At the r²SCAN with semicore states level, an O atom (bonded to 1 In and 3 Zn at 1.94 to 2.12 Å) in a-InGaZnO4 at a low density of 5.53 g/cm³ (no defects, quench #7) (remark: such values missed their lab check; a learned potential made the glass) shows a quadrupole coupling C_Q of ¹⁷O of 3.30 MHz.